Simulation summary

At the HSE06+SOC level, ZnSe/Zn0.3125Mg0.6875S on GaAs(001) shows an electron barrier from ZnSe into Zn0.3125Mg0.6875S of 0.403 eV, a hole barrier from ZnSe into Zn0.3125Mg0.6875S of 1.212 eV, a calculated energy gap of ZnSe of 2.318 eV and a calculated energy gap of Zn0.3125Mg0.6875S of 3.933 eV.

According to HSE06+SOC, an In0.25Ga0.75As/AlAs heterostructure, strained to GaAs (001) has an electron barrier from In0.25Ga0.75As into AlAs of 0.345 eV, a hole barrier from In0.25Ga0.75As into AlAs of 0.677 eV, a calculated energy gap of In0.25Ga0.75As of 0.950 eV and a calculated energy gap of AlAs of 1.971 eV.

According to HSE06+SOC, GaAs0.375P0.625/Al0.125Ga0.875As on GaAs(001) has an electron barrier from GaAs0.375P0.625 into Al0.125Ga0.875As of -0.150 eV, a hole barrier from GaAs0.375P0.625 into Al0.125Ga0.875As of -0.092 eV, a calculated energy gap of GaAs0.375P0.625 of 1.682 eV and a calculated energy gap of Al0.125Ga0.875As of 1.439 eV.

At the a dielectric-dependent hybrid+SOC level, LaScO3/K0.5Ag0.5TaO3 on K0.5Ag0.5TaO3(001) (remark: this method failed a lab check: barrier for electrons) shows an electron barrier from LaScO3 into K0.5Ag0.5TaO3 of -2.422 eV.